Calculated properties

At the r²SCAN level, a Zn atom (bonded to 4 O; 3.90 Å from the defect) at interstitial H (charge -1; as a hydroxyl; nearest metals Zn at 2.5 Å, Ga at 2.6 Å, Zn at 2.6 Å, Zn at 2.6 Å and Zn at 2.6 Å) in amorphous gallium zinc oxide with an atomic Ga:Zn ratio of 1:1 (remark: such values missed their lab check; a learned potential made the glass; it may ionize in a larger cell; metals trap two of the electrons, and in HSE06 such forms are almost never as stable as charge +1; includes a lasting rearrangement of the glass) shows a ⁶⁷Zn quadrupole coupling C_Q (eQV_zz/h) of -29.5 MHz and a ηQ of 0.61.
According to r2SCAN+rVV10, the etch step *AgBr + *Br → AgBr2(g) (the Ag is an adatom, and takes Br from the terrace) on Ag(111) with 3.5×10¹⁴ Br/cm² on its terrace (1.15 nm² surface cell) has a transition-state Bader charge of the reacting Br atom of -0.46 e.
At the r2SCAN+rVV10 level, single Co atom on freestanding 1T-PtS2 monolayer with one S vacancy in the top S layer (as adsorbed, bottom-side approach) (remark: this method missed its lab check) shows a h above the central plane of the sheet of -2.21 Å.
According to r²SCAN, Fe replacing Ga at an edge-type threading dislocation with an a-type Burgers vector in GaN [P6_3mc] (Burgers vector 1/3⟨11-20⟩, line along [0001], glide plane (1-100), core structure: 5/7 ring, one defect per 10.4 Å of line) (remark: this method missed its lab check in Si) has a binding energy to the dislocation, positive if they attract, Fermi level 51% of the way up the gap, charge +1 at the core and 0 in the bulk of 0.98 eV, a dislocation binding energy of the defect with charge +1, positive if attractive of 2.18 eV and a dislocation binding energy of the defect with charge 0, positive if attractive of 0.53 eV.
At the scalar-relativistic CCSD(T) level, the chromium–thallium neutral-atom pair in isolation (most stable electronic state found, E = 0 for the dissociated atoms) (remark: not checked against measurements; lacks spin-orbit coupling, which matters here) shows an interaction potential at an internuclear distance of 1 Å of 182.4 eV, an interaction potential at an internuclear distance of 1.1 Å of 120.9 eV, an interaction potential at an internuclear distance of 1.2 Å of 81.96 eV, an interaction potential at an internuclear distance of 1.3 Å of 55.22 eV, an interaction potential at an internuclear distance of 1.4 Å of 37.35 eV and an interaction potential at an internuclear distance of 1.6 Å of 16.92 eV.
At the rev-vdW-DF2 level, SiHCH2CHCH2* → CH2CHCH2* + SiH* over the Si-terminated (011) facet of RhSi (MnP-type structure, b < a < c) (remark: this method missed its lab check) shows an Ea from the adsorbed reactant of 0.45 eV.
According to B2GP-PLYP-D3(BJ)//ωB97X-D3(BJ), the gas-phase dissociative electron attachment e⁻ + tBu-dad → (CH3)2CNCHCHNC(CH3)3 + CH3⁻ (parent molecule: 1,4-di-tert-butyl-1,4-diazabutadiene) (remark: not checked against measurements; spin-contaminated) has a thermochemical onset at 0 K of 2.93 eV.
According to GGA-PBEsol, amorphous Ti72Si18N10 (melt-quenched) (remark: a learned potential made the glass) has a density of states at the Fermi level of 0.97 states/(eV atom).
According to optB88-vdW//rev-vdW-DF2, *SiH2 → *SiH + *H over Ir(211) (remark: not checked against measurements) has a ΔEr (each adsorbed species calculated separately) of -1.54 eV.
At the r2SCAN+rVV10//rev-vdW-DF2 level, dissociation of adsorbed MoO2I2 into MoO2I* and I* on Si-terminated Mo3Si(110) (remark: the same calculation in rev-vdW-DF2 missed its lab check; it probably has a faster way to split) shows an Ea from the adsorbed reactant of 0.61 eV and an ETS relative to the gas-phase reactant of -3.59 eV.
According to r2SCAN+rVV10, a T-phase (P42/nmc) Hf0.5Zr0.5O2 (112) film with 8 layers of metal ions and vacuum on both sides (hkl relative to a 3.6 Å × 3.6 Å × 5.2 Å cell, alternating Hf and Zr cation planes, each surface covered with 3 HF per 37 Å² cell) (remark: not checked against measurements; it may have no barrier to the lower form; only metastable) has a cation Bader charge averaged over cation layer 1 on both sides (layer 1 = outermost) of 2.73 e, a cation Bader charge averaged over cation layer 2 on both sides (layer 1 = outermost) of 2.67 e, a cation Bader charge averaged over cation layer 3 on both sides (layer 1 = outermost) of 2.68 e and a cation Bader charge averaged over cation layer 4 on both sides (layer 1 = outermost) of 2.68 e.
At the GGA-PBEsol level, rock-salt YSb (r2SCAN-relaxed structure) (remark: without dispersion, so weakly bound layers or chains may lie too far apart) shows a ⟨vF⟩ of 7.21 ×10⁵ m/s.